With r²SCAN+U, we obtain for Ge1 O4 V1 (Cmmm, No. 65) (T/K = 300) a κ_ph of 29 W/m·K, a lattice thermal conductivity κ_pure of isotopically pure material of 29 W/m·K, a phonon thermal conductivity κ_ph in grains of size 100 nm of 17 W/m·K, a phonon thermal diffusivity of 9.3 mm²/s, a volumetric heat capacity at constant volume of 3.05 MJ/(m³ K) and a heat-capacity-weighted anharmonic linewidth (% of frequency) of 1.3. With r²SCAN+rVV10, we obtain for Ag1 Tb1 Te2 (P-421m, No. 113) (T/K = 300) a κ_ph of 1.2 W/m·K, a lattice thermal conductivity κ_pure of isotopically pure material of 1.2 W/m·K, a phonon thermal conductivity κ_ph in grains of size 100 nm of 0.82 W/m·K, a phonon thermal diffusivity of 0.84 mm²/s, a volumetric heat capacity at constant volume of 1.39 MJ/(m³ K) and a heat-capacity-weighted anharmonic linewidth (% of frequency) of 5.1. Calculations on B1 La3 O9 Te1 (P63, No. 173) (T/K = 600) with r²SCAN yield a phonon thermal conductivity along the a axis of 1.4 W/m·K, a κ_L,b of 1.4 W/m·K and a c-axis lattice thermal conductivity of 1.8 W/m·K. Calculations on Se3 Sn1 (P21/m, No. 11) (T/K = 300) with r²SCAN+rVV10 yield a phonon thermal conductivity along the a axis of 0.97 W/m·K, a κ_L,b of 1.1 W/m·K and a c-axis lattice thermal conductivity of 0.72 W/m·K.